Calculated properties

stannite CuZn2InS4 (I-42m), Cr on In's site; r2SCAN, against HSE06's band edges; donor ionisation energy (EC − ED) 1.41 eV; acceptor energy level EA measured from the top of the valence band 1.49 eV; deepest defect level measured from the nearest band edge 0.63 eV; defect-related photoluminescence (PL) peak energy 1.10 eV; classical capture barrier 0.97 eV
SnIn2ZnSb4 (I-42m, tetragonal), lithium interstitial; a hydrogen-like model (on r2SCAN's band mass) (remark: a hydrogen-like estimate); donor ionisation energy (EC − ED) 0.00 eV; deepest defect level measured from the nearest band edge 0.00 eV